Calculated properties

DFT (PBE) gives Sr2Sn [P-62m] a formation energy from the elements of -0.60 eV per atom. r2SCAN meta-GGA predicts that Fe(OH)Cl [No. 36] has a formation energy from the elements of -1.13 eV per atom. r2SCAN+rVV10 gives KAlGe3O8 [No. 164] a formation energy from the elements of -2.15 eV per atom. r2SCAN+U gives spessartine (Mn3Al2Si3O12) a formation energy from the elements of -2.90 eV per atom. Experimentally, it has a formation enthalpy of -5693.6 kJ/mol, or -2.9505 eV/atom (spessartine, 298 K). r2SCAN meta-GGA gives NaAu2Si2 [No. 139] a formation energy from the elements of -0.16 eV per atom. r2SCAN+rVV10 gives NaMn2CrO6 [No. 8] a formation energy from the elements of -2.19 eV per atom. DFT (PBE) gives LiCa2Pd [No. 225] a formation energy from the elements of -0.35 eV per atom. DFT (PBE) predicts that LaPt [No. 225] has a formation energy from the elements of -1.13 eV per atom. In the lab, LaPt (Cmcm) shows a formation enthalpy of -199 kJ/mol (298 K, high temperature calorimetry).